Simulation summary

formula & symmetry & system & method & density of electronic states g(E) within roughly 0.2 eV on either side of the Fermi level [states/eV per atom] \\
\hline
trigonal HfMo3N4 & P-3m1 & shear strain of +6.75% between the [1-100] and [0001] directions & PW91 & 0.374 \\